First-principles data

Calculations on gaseous Ru(CO)4(NH3)⁻ (doublet, in loosely held pieces, anion of: amminetetracarbonylruthenium) with ωB97X-D3(BJ) yield a Ru-C distance (min.) of 1.888 Å and an interatomic distance d(Ru-N) of 4.037 Å. Calculations on gaseous Ru(C2H5)Cp(CO)2 with PBE0-D3(BJ) yield a shortest center-to-ligand Ru-C bond length of 1.852 Å, a longest Ru-C bond length from the central atom to a ligand of 2.277 Å, an IAO partial charge of the central Ru atom of 0.64 e and a QTAIM charge on the central Ru atom of 0.78 e. With ωB97X-D3(BJ), we obtain for gaseous Ru(MeCp)H⁻ (doublet, anion of: hydrido(methylcyclopentadienyl)ruthenium) (remark: a ground state's spin is unsure) a minimum center–ligand bond length r(Ru–C) of 2.091 Å, a maximum centre-to-ligand Ru–C distance of 2.289 Å, a Ru(center)–H(ligand) distance of 1.727 Å and a H-Ru-MeCp angle of 138 degrees. With ωB97X-D3(BJ), we obtain for gaseous Ru(EtCp)(CO) (name: carbonyl(ethylcyclopentadienyl)ruthenium) a minimum center–ligand bond length r(Ru–C) of 1.868 Å, a maximum centre-to-ligand Ru–C distance of 2.255 Å and a C-Ru-EtCp angle of 128 degrees.